(1 0 0)-oriented ordered CdSe0.2Te0.8 surface [Imm2], 9.1 Å film by hybrid DFT (HSE06) => ionization energy 5.88 eV
(0 0 1)-oriented Fe1 Ni2 surface [Cmcm], 8.7 Å film by DFT (PBEsol) => density of states within about 0.2 eV of the Fermi level 0.937 states/eV per atom, spin polarisation near the Fermi level -61.21 %, largest spin moment on one atom 3.020 μB
O7 Sr1 V3 [Pmmn], aluminum on the vanadium site (9-fold site), 1 in 12 by DFT (r2SCAN) => lattice constant a 5.225 Å, lattice constant b 10.46 Å, lattice constant c 5.380 Å, mean distance from the doped site to its nearest neighbour 1.719 Å, change in volume per atom -1.724 %
Cl6 K1 V1 [Imm2] by DFT (r2SCAN) (remark: doubtful) => electron effective mass 1.76 electron masses
As1 S4 Y1 [P-1], 2D slab, 2 layers by r²SCAN+D3(BJ) => cleavage energy 0.28 J/m²
NbMo4, (010) film, about 9 Å thick ({110} on the underlying cubic axes), with W for the outermost Mo by DFT (LDA) => density of states within about 0.2 eV of the Fermi level 0.768 states/eV per atom
Nb2 S4 Se2 W1 [Cm] by BEEF-vdW => formation energy -0.90 eV per atom
Pb1 Sn2 Te3 [Immm], neutral lead on the tin site, 30-atom cell by DFT (r2SCAN) (remark: doubtful: the cells may differ in a second way, such as a distortion that only some of them made, so their differences needn't come from the stated change) => largest shift of a host atom 0.140 Å
Al2 Ir1 Zr1 [Cmcm] by DFT (r2SCAN) => volume 17.0 Å³ per atom
(0 1 0)-oriented Nb1 Ta2 W3 surface [Cmmm], 6.8 Å film by MACE-MPA-0 (machine-learned potential) => surface energy 2.88 J/m²
ordered Ga0.625Al0.375Sb [Cmm2], neutral aluminum on the gallium site (site 1 of 4), 32-atom cell by HSE03 => theoretical widest gap near the Fermi level 1.064 eV, theoretical gap between filled and empty levels 1.064 eV
Mo1 Si1 Ti1 [P-62m] by r²SCAN-L => density of states within about 0.2 eV of the Fermi level 0.916 states/eV per atom
(1 0 0)-oriented Hg2 Mg1 Se3 surface [Imm2], 10.8 Å film by EV93 => electron affinity 3.99 eV
Ag3 As1 Se4 [Pmn21] by DFT (PBEsol) => theoretical widest gap near the Fermi level 0.519 eV, theoretical gap between filled and empty levels 0.000 eV
(0 1 0)-oriented Cl1 Cu1 In2 Se3 surface [Cm], 6.1 Å film by DFT (LDA) => electron affinity 4.63 eV
ordered In0.625Al0.375As [R3m], silicon on the aluminum site (site 1 of 3), 1 in 9 by DFT (r2SCAN) => lattice constant a 4.209 Å, lattice constant c 82.34 Å, mean distance from the doped site to its 4 nearest neighbours 2.490 Å, change in volume per atom 0.147 %